## wurtzite AlN [P63mc], O on N's site next to Y on Al's site, charge 0, spin 1/2, about C1 symmetry
HSE results
remark: this charge is never the stable one
total spin population on the Al atoms: 0.42 electrons
total spin population on the N atoms: 0.26 electrons
total spin population on the O atoms: 0.08 electrons
total spin population on the Y atoms: 0.23 electrons

## alpha-Al2O3 [R-3c], Ca on Al's site next to Y on Al's site, charge 0, spin 1/2, about C1 symmetry
DD-PBE0 on HSE06 geometries results
total spin population on the Al atoms: -0.02 electrons
total spin population on the Ca atoms: 0.00 electrons
total spin population on the O atoms: 1.01 electrons
total spin population on the Y atoms: 0.01 electrons

## ordered Hf0.5Zr0.5O2 [Pc], aluminum–gallium defect pair (AlZr–GaHf), spin-1/2 center of approximate C1 symmetry in the -1 charge state, polar o-phase, Hf and Zr ordered on alternate (001) planes
DD-PBE0 on HSE06 geometries results
remark: this charge is never the stable one
total spin population on the Al atoms: -0.01 electrons
total spin population on the Ga atoms: 0.00 electrons
total spin population on the Hf atoms: 0.00 electrons
total spin population on the O atoms: 1.02 electrons
total spin population on the Zr atoms: -0.01 electrons

## monoclinic HfO2 [P21/c], Al on Hf's site next to W on Hf's site, charge -1, spin 1, about C1 symmetry
r2SCAN on HSE06 geometries results
total spin population on the Al atoms: 0.01 electrons
total spin population on the Hf atoms: 0.07 electrons
total spin population on the O atoms: 0.44 electrons
total spin population on the W atoms: 1.47 electrons

## wurtzite gallium(III) nitride [P6_3mc], aluminum–calcium defect pair (AlGa–CaGa), defect charge 0, electron spin 1/2, point symmetry ~C1
r2SCAN on HSE06 geometries results
total spin population on the Al atoms: 0.00 electrons
total spin population on the Ca atoms: 0.04 electrons
total spin population on the Ga atoms: -0.03 electrons
total spin population on the N atoms: 0.99 electrons

## sinoite (disilicon dinitride oxide), aluminum–boron defect pair (AlSi–BSi), defect charge -1, electron spin 1/2, point symmetry ~C1
HSE results
total spin population on the Al atoms: 0.00 electrons
total spin population on the B atoms: -0.01 electrons
total spin population on the N atoms: 0.93 electrons
total spin population on the O atoms: 0.07 electrons
total spin population on the Si atoms: 0.01 electrons

## rutile germania, aluminum–silicon defect pair (AlGe–SiGe), charge state 0, total spin 1/2, point group approx. Cs
DD-PBE0 on HSE06 geometries results
total spin population on the Al atoms: -0.01 electrons
total spin population on the Ge atoms: -0.01 electrons
total spin population on the O atoms: 1.03 electrons
total spin population on the Si atoms: -0.01 electrons

## cubic yttria [Ia-3], aluminum atom occupying an yttrium lattice site (AlY), S = 1/2 center of charge -1 and roughly C1 symmetry, on the Y site coordinated by 6 O at 2.28 Å on average
r2SCAN on HSE06 geometries results
total spin population on the Al atoms: 0.00 electrons
total spin population on the O atoms: 0.38 electrons
total spin population on the Y atoms: 0.61 electrons

## rutile SnO2 [P42/mnm], Al on Sn's site next to Zn on Sn's site, charge -2, spin 1/2, about Cs symmetry
r2SCAN on HSE06 geometries results
total spin population on the Al atoms: -0.01 electrons
total spin population on the O atoms: 1.02 electrons
total spin population on the Sn atoms: -0.01 electrons
total spin population on the Zn atoms: 0.00 electrons

## 4H-silicon carbide, aluminum–boron defect pair (AlSi–BC), 4H host, Si-sublattice h site and C-sublattice k site, +1 charge state, spin-1/2, near-Cs symmetry
PBEsol on HSE06 geometries results
remark: this charge is never the stable one; probably depends on the cell's size
total spin population on the Al atoms: 0.00 electrons
total spin population on the B atoms: 0.12 electrons
total spin population on the C atoms: 0.75 electrons
total spin population on the Si atoms: 0.13 electrons